Computed values

Formula, Space group, Theory, Remark, Excess enthalpy over a mechanical mixture of Cm InGa₃As₃Sb and Cm InAl₃As₃Sb [meV per atom]
InAlGa2As3Sb, Cm, r²SCAN+SOC, doubtful: it includes the strain energy of another functional's geometry, 12.78